(101)-oriented alpha-cristobalite SiO₂ with 4.9 Q3 Si-OH surface sites per nm², band of the antisymmetric C-H stretch of CH3 bonded to N (mixed with the symmetric C-H stretch of CH3 bonded to C; 2 modes per cell) at the reacting site before the step O-Hf(NEtMe)(OH)2* + H2O → O-Hf(OH)3* + HNEtMe (earlier: Hf(NEtMe)4 binds at O-H and loses NEtMe as HNEtMe, then H2O replaces the grafted group's NEtMe with OH, releasing HNEtMe (twice)), 1.6 nm² cell / r²SCAN+rVV10 (remark: such values missed their lab check in r2SCAN+rVV10) / intensity-weighted band center in the harmonic approximation 3030 cm^-1 / 0→1 transition wavenumber (Morse oscillator estimate) 2900 cm^-1 / ν̃_harm with H replaced by ²H 2246 cm^-1
hydroxylated m-HfO₂(001) surface at a bridging OH coverage of 7.6 nm⁻², band of the antisymmetric Hf-O stretch of O bonded to three Hf (the 2nd highest in wavenumber of 3 such; one mode per cell) at the reacting site after the step O-H* + O-HfCl3* → (O)2HfCl2* + HCl (earlier: HfCl4 binds at O-H and loses Cl as HCl; one surface proton had also moved), 1.1 nm² cell / r²SCAN+rVV10 (remark: such values missed their lab check in r2SCAN+rVV10; the product may have lower forms) / harmonic frequency ω 642 cm^-1